DFT results

compound	space group	system	theory	remark	result
PdTaF6	Fm-3m	-	optB88-vdW	doubtful: the average over energy may be far from the value at the Fermi level itself, and can even change the other way	electronic DOS in a window of about ±0.2 eV centered on the Fermi energy 1.085 states/eV per atom
half-Heusler PtTbSb	-	-	LDA (VWN)	-	electronic DOS in a window of about ±0.2 eV centered on the Fermi energy 3.662 states/eV per atom; average v_F 0.265 10⁵ m/s; spin polarisation of the electronic states near the Fermi level -98.64 %; largest local magnetic moment (spin contribution) 5.904 μ_B
Hg2C	Fm-3m	-	LAK	-	electronic DOS in a window of about ±0.2 eV centered on the Fermi energy 0.361 states/eV per atom; average v_F 4.726 10⁵ m/s
bcc elemental silicon	-	-	WC	-	electronic DOS in a window of about ±0.2 eV centered on the Fermi energy 0.447 states/eV per atom; average v_F 18.18 10⁵ m/s
intermetallic TaCo2	Fd-3m, cubic	magnetic ordering: ferromagnetic	WC	-	electronic DOS in a window of about ±0.2 eV centered on the Fermi energy 1.355 states/eV per atom; spin polarisation of the electronic states near the Fermi level -19.57 %; largest local magnetic moment (spin contribution) 0.347 μ_B
molybdenum boride (Mo3B2)	P4/mbm, tetragonal	-	r2SCAN+rVV10	-	electronic DOS in a window of about ±0.2 eV centered on the Fermi energy 0.462 states/eV per atom
intermetallic PtCuZn4	C2/m, monoclinic	-	DFT (LDA)	-	electronic DOS in a window of about ±0.2 eV centered on the Fermi energy 0.299 states/eV per atom
TiWAl6	C2/m	+0.5% uniaxial strain along [100]	DFT (r2SCAN)	-	electronic DOS in a window of about ±0.2 eV centered on the Fermi energy 0.190 states/eV per atom; total energy per atom referenced to zero strain 0.305 meV atom⁻¹; uniaxial normal stress (compression negative) 1.327 GPa
intermetallic TiRu2Al	P4/mmm, tetragonal	-	optB88-vdW	-	electronic DOS in a window of about ±0.2 eV centered on the Fermi energy 0.623 states/eV per atom; average v_F 3.946 10⁵ m/s
titanium tungsten ruthenium nitride (Ti2WRuN4)	P-6m2, hexagonal	-	DFT-PBEsol	-	electronic DOS in a window of about ±0.2 eV centered on the Fermi energy 0.512 states/eV per atom
intermetallic MnIr2Sn	Fm-3m, cubic	same cell size and shape as MnIr2Ga	DFT (r2SCAN)	-	electronic DOS in a window of about ±0.2 eV centered on the Fermi energy 0.242 states/eV per atom; average v_F 6.243 10⁵ m/s; spin polarisation of the electronic states near the Fermi level 95.95 %; single-crystal elastic constant C11 359.5 GPa; single-crystal elastic constant C12 389.8 GPa; single-crystal elastic constant C44 188.9 GPa
AuZrP2	P4/nmm	-	hybrid DFT (HSE06)	-	electronic DOS in a window of about ±0.2 eV centered on the Fermi energy 0.278 states/eV per atom
V5W4	P-3m1	-	DFT (LDA)	-	electronic DOS in a window of about ±0.2 eV centered on the Fermi energy 0.958 states/eV per atom
B2 RuV	-	starting from the P4/mmm structure	DFT (LDA)	-	electronic DOS in a window of about ±0.2 eV centered on the Fermi energy 1.568 states/eV per atom; average v_F 3.183 10⁵ m/s; polycrystalline shear modulus in the Voigt-Reuss-Hill approximation 81.95 GPa; polycrystalline Young's modulus (Hill) 224.5 GPa; single-crystal elastic constant C11 358.2 GPa; single-crystal elastic constant C12 251.4 GPa
ZrHf2Se4Te2	P-3m1, trigonal	under biaxial strain of +0.5% in the (0001) plane	r2SCAN+D3(BJ)	-	electronic DOS in a window of about ±0.2 eV centered on the Fermi energy 0.097 states/eV per atom; total energy per atom referenced to zero strain 0.389 meV atom⁻¹; average in-plane stress (σ_xx + σ_yy)/2 (tensile > 0) 0.568 GPa
palladium sulfide (Pd3S)	Cmcm, orthorhombic	under biaxial strain of +2% in the (010) plane	DFT (r2SCAN)	-	electronic DOS in a window of about ±0.2 eV centered on the Fermi energy 0.388 states/eV per atom; total energy per atom referenced to zero strain 6.186 meV atom⁻¹; average in-plane stress (σ_xx + σ_yy)/2 (tensile > 0) 2.990 GPa
intermetallic BaSr4Ca4	I4/mmm, tetragonal	-	DFT-PBEsol	-	electronic DOS in a window of about ±0.2 eV centered on the Fermi energy 1.243 states/eV per atom; polycrystalline shear modulus in the Voigt-Reuss-Hill approximation 7.40 GPa; polycrystalline Young's modulus (Hill) 18.89 GPa; single-crystal elastic constant C11 28.34 GPa; single-crystal elastic constant C12 1.65 GPa; single-crystal elastic constant C13 12.13 GPa
intermetallic RaCr2Bi2	I4/mmm, tetragonal	under biaxial strain of +2% in the (110) plane	DFT (r2SCAN)	-	electronic DOS in a window of about ±0.2 eV centered on the Fermi energy 0.515 states/eV per atom; largest local magnetic moment (spin contribution) 3.989 μ_B; total energy per atom referenced to zero strain 4.075 meV atom⁻¹; average in-plane stress (σ_xx + σ_yy)/2 (tensile > 0) 1.058 GPa
cobalt nickel silicide (CoNiSi2)	Pmc21, orthorhombic	biaxially strained by +1% in the (001) plane, cell otherwise fixed	DFT-PBEsol	-	electronic DOS in a window of about ±0.2 eV centered on the Fermi energy 0.343 states/eV per atom; total energy per atom referenced to zero strain 2.949 meV atom⁻¹; average in-plane stress (σ_xx + σ_yy)/2 (tensile > 0) 4.035 GPa
intermetallic Au8In	I4/mmm, tetragonal	-	optB86b-vdW	doubtful	electronic DOS in a window of about ±0.2 eV centered on the Fermi energy 0.334 states/eV per atom
hafnium palladium nickel silicide (HfPdNi2Si4)	Pm, monoclinic	uniaxial strain ∥ [001]: +2.4%	DFT (r2SCAN)	doubtful: this method may have relaxed the cell to another structure than the given one	electronic DOS in a window of about ±0.2 eV centered on the Fermi energy 0.359 states/eV per atom; total energy per atom referenced to zero strain 2.318 meV atom⁻¹; uniaxial normal stress (compression negative) 2.522 GPa
tantalum molybdenum nitride (Ta3MoN2)	P3m1, trigonal	-	optB88-vdW	-	electronic DOS in a window of about ±0.2 eV centered on the Fermi energy 0.525 states/eV per atom
V3SiO	Cmcm, orthorhombic	-	HISS	-	electronic DOS in a window of about ±0.2 eV centered on the Fermi energy 0.334 states/eV per atom
Al4N2PAs	Cm, monoclinic	same cell size and shape as Ga4N2PAs	WC	-	electronic DOS in a window of about ±0.2 eV centered on the Fermi energy 0.087 states/eV per atom
intermetallic NiPtBi3	P21/m, monoclinic	under 4 GPa	DFT (r2SCAN)	-	electronic DOS in a window of about ±0.2 eV centered on the Fermi energy 0.453 states/eV per atom
calcium tungsten indium oxide (Ca2WInO6)	Fm-3m, cubic	under 8 GPa	TM	doubtful: the average over energy may be far from the value at the Fermi level itself, and can even change the other way	electronic DOS in a window of about ±0.2 eV centered on the Fermi energy 0.703 states/eV per atom
Bi4SeTe5	Imm2, orthorhombic	-	DFT (r2SCAN)	-	electronic DOS in a window of about ±0.2 eV centered on the Fermi energy 0.594 states/eV per atom
SnHgSe2	Cm	-	DFT-PBEsol	-	electronic DOS in a window of about ±0.2 eV centered on the Fermi energy 0.224 states/eV per atom; average v_F 5.422 10⁵ m/s
strontium zirconium platinum antimonide (Sr2ZrPt3Sb4)	P-4m2, tetragonal	under biaxial strain of +2.4% in the (001) plane	TM	-	electronic DOS in a window of about ±0.2 eV centered on the Fermi energy 0.431 states/eV per atom; average in-plane stress (σ_xx + σ_yy)/2 (tensile > 0) 2.185 GPa
intermetallic CoPd5	Amm2, orthorhombic	-	hybrid DFT (HSE06)	-	electronic DOS in a window of about ±0.2 eV centered on the Fermi energy 0.459 states/eV per atom; spin polarisation of the electronic states near the Fermi level -56.03 %; largest local magnetic moment (spin contribution) 2.531 μ_B
neodymium iridium antimonide (NdIrSb)	I41md, tetragonal	-	DFT-PBEsol	-	electronic DOS in a window of about ±0.2 eV centered on the Fermi energy 2.066 states/eV per atom; spin polarisation of the electronic states near the Fermi level 78.18 %; largest local magnetic moment (spin contribution) 2.995 μ_B
VAl8	I4/mmm	-	DFT (r2SCAN)	-	electronic DOS in a window of about ±0.2 eV centered on the Fermi energy 0.499 states/eV per atom; spin polarisation of the electronic states near the Fermi level 5.30 %; largest local magnetic moment (spin contribution) 1.591 μ_B